Formula & Symmetry & Theory & Result \\
\hline
IrMgPb₂O₆(311̄) surface & #12 & r2SCAN & surface energy γ 0.87 J/m2 \\
Ca2Y2O5 & C2/m & r2SCAN & volumetric mass density 4.10 g/cc; formation energy ΔE_cp relative to the most competing phases 64 meV atom⁻¹; E_coh per atom 6.47 eV per atom \\